We ran HSE06 on r²SCAN geometries on interstitial K at the 90° Shockley partial in Si (Fd-3m) (Burgers vector 1/6⟨112⟩, line along ⟨110⟩, glide plane (111), core structure: glide set, with the double-period reconstruction, one defect per 15.4 Å of line) (remark: the same calculation in r2SCAN missed its lab check) and found that its binding energy to the dislocation in charge state +1 (positive = attractive) is 2.78 eV.
When Mo-site Y at an edge dislocation with b ∥ ⟨100⟩ in cubic Mo (molybdenum) (Im-3m) (b = ⟨100⟩, line direction ⟨011⟩, slip plane (011), defect spacing of 8.9 Å along the line) is calculated with RPBE on PBEsol geometries (remark: the same calculation in r2SCAN missed its lab check in other metals), the Eb to the dislocation, positive if attractive is 2.47 eV.